Calculated properties

Q: What does r2SCAN-L give for Al4AuCa2Pt5 (No. 65) (+1.5% axial strain in the [001] direction)?
A: The calculated band gap E_g is 0.00 eV.

Q: What does HSE06 give for NaIn2I3 (Immm) (-3% biaxial strain in the (010) plane)?
A: The calculated band gap E_g is 1.97 eV.